Simulation summary

(013)-oriented Al3 Ga1 N4 surface (No. 6) by r2SCAN meta-GGA => E_surf 2.37 J/m^2
TiV47Ga15BC16 (Pm), (001) surface by r2SCAN meta-GGA => E_surf 2.54 J/m^2
Co3NiSi4 (R3), (11-23) surface, no spin by r2SCAN meta-GGA => E_surf 1.83 J/m^2
(100)-oriented Al1 Fe4 Si3 surface (No. 123), spin polarization neglected by r2SCAN meta-GGA => E_surf 2.42 J/m^2
(001)-oriented As2 Ba2 F1 In1 surface (No. 122) by r2SCAN+rVV10 => E_surf 0.61 J/m^2
GdSn3 (Pm-3m), (110) surface by r2SCAN meta-GGA => E_surf 0.59 J/m^2
(001)-oriented Si1 W2 surface (No. 136) by r2SCAN meta-GGA => E_surf 2.32 J/m^2
(110)-oriented Ga4 Hf1 V2 surface (No. 139) by r2SCAN meta-GGA => E_surf 1.84 J/m^2
(101)-oriented Ag1 Be1 Na1 S4 Si1 surface (No. 82) by r2SCAN meta-GGA (remark: may be polar) => E_surf 0.43 J/m^2
(10-11)-oriented Al1 Hf1 Re3 Sc1 surface (No. 186) by r2SCAN meta-GGA => E_surf 2.74 J/m^2
(10-11)-oriented Ba1 Pd1 Pt2 surface (No. 166) by DFT (PBEsol) => E_surf 1.24 J/m^2
(11-22)-oriented O1 Sc2 Sn1 surface (No. 152) by r2SCAN meta-GGA => E_surf 1.19 J/m^2
TlNbO3 (P4mm), (001) surface by r2SCAN meta-GGA (remark: may be polar) => E_surf 0.90 J/m^2
Pb2Te3 (C2/c), (20-1) surface by r2SCAN+rVV10 (remark: perhaps lowered by a distortion) => E_surf 0.41 J/m^2
(110)-oriented Heusler HoPd2Sn surface by r2SCAN meta-GGA => E_surf 1.10 J/m^2
(010)-oriented Br5 Cd2 Li5 Mg2 Te5 Zn1 surface (No. 31) by r2SCAN meta-GGA => E_surf 0.16 J/m^2
(010)-oriented Ga2 In1 S4 surface (No. 44) by r2SCAN+rVV10 => E_surf 0.54 J/m^2
(10-1)-oriented As9 Ca11 Cd10 La1 Se9 surface (No. 8) by r2SCAN+rVV10 (remark: perhaps lowered by a distortion) => E_surf 0.80 J/m^2
CuBe2 (Fd-3m), (111) surface by r2SCAN meta-GGA => E_surf 2.47 J/m^2
(010)-oriented Al1 Br6 La1 surface (No. 2) by r2SCAN meta-GGA => E_surf 0.02 J/m^2
W(N3)6 (P-3), (12-30) surface by r2SCAN+rVV10 (remark: perhaps lowered by a distortion) => E_surf 0.12 J/m^2
Li2ZnSe2 (P42/nmc), (201) surface by r2SCAN+rVV10 => E_surf 0.36 J/m^2
(001)-oriented Ca1 Li2 N6 Na2 Si2 Sr2 surface (No. 8) by r2SCAN meta-GGA (remark: may be polar) => E_surf 0.87 J/m^2
(011)-oriented B3 Bi2 Br3 surface (No. 1) by r2SCAN+rVV10 (remark: may be polar) => E_surf 0.22 J/m^2